Simulation summary

r2SCAN+rVV10 run on (111)-oriented aluminum with a clean surface, etch step HBr(g) → Br (on 1 Al) + H (on 3 Al) (HBr breaking its H-Br bond), 1.10 nm^2 surface supercell (remark: not checked against measurements) finished: activation barrier relative to the adsorbed state = 0.11 eV, apparent activation barrier relative to the separated reactants = -0.11 eV, activation barrier in the reverse direction = 1.14 eV